Computed values

indium nitride (InN) (#186), wurtzite structure, in shear on (0001) along [1-100], other stresses relaxed | HSE06 on r²SCAN geometries (remark: on a coarse k-mesh that may miss the band edges) | band-gap energy at the highest point of the r2SCAN stress–strain curve 0.19 eV